Q: What does BEEF-vdW on rescaled rev-vdW-DF2 geometries give for Si-terminated Mo3Si(110) with one Mo atom 0.6 Å below the surface replaced by Ru (remark: the same calculation in rev-vdW-DF2 missed its lab check on pure metals)?
A: The Ru_Mo defect formation energy with chemical potentials from solid Ru and solid Mo is 0.08 eV and the energy of segregation from the corresponding site 4.1 Å deep to this site (negative if favorable) is -0.35 eV.